Calculations on Al on Ga's site next to Li on Ga's site in wurtzite GaN (P63mc) (charge -1, spin 1/2, about C1 symmetry, nucleus: Ga with 4 N at 1.93 to 1.96 Å, 1.94 Å from the atom with the most spin, the lower in isotropic coupling's size of 2 such) with PBEsol on HSE06 geometries yield a quadrupole coupling eQVzz/h of ⁶⁹Ga of 13.7 MHz and a net spin on the atom (in its Voronoi cell) of -0.002 electrons.